Computed values

Q: What does r2SCAN meta-GGA give for ordered Mg₀.₆Hg₀.₄S [I-4m2, tetragonal]?
A: The bulk modulus B_0 is 60 GPa.

Experiment gives Nb (bcc, Im-3m) a bulk modulus of 170 GPa.
Task: estimate the PET-MAD-S 1.6 (machine-learned potential) result for Nb [Fd-3m, cubic].
Answer: bulk modulus B_0 151 GPa

Task: estimate the MACE-MPA-0 (machine-learned potential) result for Ge₆SSeTe₄ [P-3m1, trigonal].
Answer: bulk modulus B_0 53 GPa

Task: estimate the PET-OMat-S (machine-learned potential) result for MnFePd₂Ni₄ [Pmm2, orthorhombic].
Answer: bulk modulus B_0 130 GPa

Q: What does PET-OMat-S (machine-learned potential) give for Y₃Co₂In₄ [P-6, hexagonal]?
A: The bulk modulus B_0 is 72 GPa.

Task: estimate the SevenNet-l3i5+D3(BJ) (machine-learned potential) result for Mg₂Ga₂Te₂Se₃ [P-3m1, trigonal].
Answer: bulk modulus B_0 34 GPa

Task: estimate the rVV10 result for Pt₂RhCo₄Ni [P4/mmm, tetragonal].
Answer: bulk modulus B_0 205 GPa

Task: estimate the BEEF-vdW result for LaBi₂O₄I [P4/mmm, tetragonal].
Answer: bulk modulus B_0 58 GPa

Q: What does PET-OMat-S (machine-learned potential) give for Fe₃In₄ [C2/m, monoclinic]?
A: The bulk modulus B_0 is 54 GPa.

Q: What does r2SCAN meta-GGA give for PtCuPS₂ [Cmc2₁, orthorhombic]?
A: The bulk modulus B_0 is 130 GPa.

Q: What does PET-OMat-S (machine-learned potential) give for ScRuCuSn [F-43m, cubic] (in the unit cell of ScCoCuSn)?
A: The bulk modulus B_0 is 170 GPa.

Task: estimate the r2SCAN meta-GGA result for Cs2RbAsF6 [Fm-3m].
Answer: bulk modulus B_0 36 GPa

Q: What does r2SCAN meta-GGA give for ScTi₃N₄ [P6₃/mmc, hexagonal]?
A: The bulk modulus B_0 is 271 GPa.

Q: What does DFT (PBEsol) give for Zn₃STe₂ [Imm2, orthorhombic]?
A: The bulk modulus B_0 is 58 GPa.

Q: What does DFT (PBEsol) give for IrAgZnGa [F-43m, cubic]?
A: The bulk modulus B_0 is 172 GPa.

Task: estimate the DFT (PBEsol) result for ordered AlP₀.₂₅As₀.₇₅ [Amm2, orthorhombic].
Answer: bulk modulus B_0 76 GPa